1. C5H14N2O7Se2V (P21): r²SCAN+rVV10 E_form -0.64 eV per atom
2. Sr8AuN4 (R-3m): r²SCAN+rVV10 E_form -0.74 eV per atom
3. Ba2In4GaSn3 (P-4m2): r²SCAN E_form -0.44 eV per atom
4. Nb2Te4O13 (P-1): r²SCAN E_form -1.75 eV per atom
5. Y2Co7 (R-3m): r²SCAN E_form -0.08 eV per atom
6. Y2MgBi (P4/mmm): r²SCAN+rVV10 E_form -0.55 eV per atom
7. Sr2Ni4ZnGe3 (P-4m2): r²SCAN E_form -0.43 eV per atom
8. Ca5CuAg2 (Pbam): r²SCAN E_form -0.14 eV per atom
9. Zr2NiC (Cmcm): r²SCAN E_form -0.70 eV per atom
10. Ca2Au9Ga3 (C222): r²SCAN E_form -0.44 eV per atom
11. CsRbIn2Pb2 (P4mm): r²SCAN E_form -0.31 eV per atom
12. Cs3Ce2PaSe6 (C2/m): r²SCAN+rVV10 E_form -1.86 eV per atom